First-principles data

compound; symmetry; system; theory; remark; result
monoclinic hafnium oxide; -; niobium-scandium pair (NbHf–ScHf), charge -1, spin 1/2, about C1 symmetry, nucleus: Hf with 7 O at 2.05 to 2.25 Å, 3.4 Å from the atom with the most spin; r2SCAN on HSE06 geometries; "hardly checked against measurements for such a metal; the isotropic part lacks core polarization"; "A_iso(¹⁷⁷Hf) 4.24 MHz; ¹⁷⁷Hf anisotropic hyperfine parameter b (A∥ = a + 2b) 0.51 MHz"
nickel disilicide (NiSi2); Fm-3m; rhodium substituting for nickel (RhNi); optB86b-vdW on r2SCAN geometries; not checked against measurements; dissolution energy of Rh with elemental bulk Rh and Ni as reference states -0.55 eV
subsurface N_i below the stepped Mo(321) surface; -; N coverage 10.8 atoms/nm² (6 per cell), most weakly bound atom at its most stable site 2.15–4.3 Å below the surface, the rest staying adsorbed; rev-vdW-DF2; "this method missed its lab check on pure metals; a whole plane shifted sideways, so it may depend on the slab's size"; energy relative to the adsorbed state N* 1.19 eV
2H-phase MoS2 (P63/mmc) with 6.25% substitution of O for S (dopant density 2.3×10²¹ cm⁻³); -; bulk layered structure, periodically repeated neutral impurities, r2SCAN+rVV10 lattice of the pure host, spin-orbit coupling not included; HSE06 on r2SCAN+rVV10 geometries; "this method missed its lab check; other states lie between the host-like edges"; calculated Δ(E_C − E_V) on doping for the host-like band edges 0.021 eV
α-cristobalite SiO2(101) with a single-silanol density of 4.9 nm⁻²; -; "reaction Al-O-H* + Zr(NMe2)4 → Al-O-Zr(NMe2)3* + HNMe2 (next cycle's ligand exchange; following O-H* + AlMe3 → O-AlMe2* + CH4 and then O-AlMe2* + H2O → O-AlMe(OH)* + CH4 and then O-AlMe(OH)* + H2O → O-Al(OH)2* + CH4; the grafted Al is bonded to one O and one OH of the surface), simulation cell of area 1.63 nm²"; HSE06-D3(BJ)//r2SCAN+rVV10; "not checked against measurements; includes a rearrangement of the surface; the starting surface has a lower form"; E_ads before reaction (negative = bound) -2.31 eV
amorphous In-Ga-O with In:Ga = 1:1; -; "H atom (neighbours In at 1.81 Å (which has 5 O); nearest O at 2.48 and 2.50 Å) at an O vacancy holding one H (charge -1; as H on metal; the missing O was bonded to 2 In and 1 Ga; nearest metals Ga at 1.5 Å, In at 1.8 Å, In at 2.3 Å, Ga at 3.0 Å and Ga at 3.3 Å)"; LAK on r2SCAN geometries; "such values missed their lab check, which had only other elements; a learned potential made the glass; it may ionize in a larger cell; metals trap two of the electrons, and in HSE06 such forms are almost never as stable as charge +1"; "quadrupolar coupling C_Q(²H) 0.045 MHz; quadrupole asymmetry parameter η 0.33"
the reaction CH3CH2OH* → CH3CHOH* + H* on Ru(0001) precovered with 5.9 CH3 per nm²; -; 1.02 nm² cell; r2SCAN+rVV10//rev-vdW-DF2; "the same calculation in rev-vdW-DF2 missed its lab check on clean surfaces' barriers; it binds differently on the clean surface"; transition-state energy relative to that on the clean surface, both referenced to the gas phase 0.60 eV
gallium phosphide (GaP); -; cadmium-vacancy pair (CdGa–VP), charge +1, spin 1/2, about Cs symmetry, nucleus: P with 4 Ga at 2.36 Å, 5.79 Å from the atom with the most spin, mean of 2 alike; PBEsol on HSE06 geometries; "this charge is never the stable one; the isotropic part lacks core polarization; in a test radical the isotropic part was over 25% off the all-electron value"; "isotropic ³¹P hyperfine coupling constant 15.7 MHz; ³¹P anisotropic hyperfine coupling constant b (A∥ = a + 2b) 1.35 MHz"